Simulation summary

Compound, Symmetry, Theory, Result
LiAg2NbS4, P-42m, DFT-PBEsol, mean atomic volume 26.3 Å³/atom
ordered CsSn₀.₅Ge₀.₅FBr₂, "Pm, No. 6", DFT-HSE06, average distance between each Sn atom and its closest neighbour 2.048 Å; average distance between each Ge atom and its closest neighbour 1.823 Å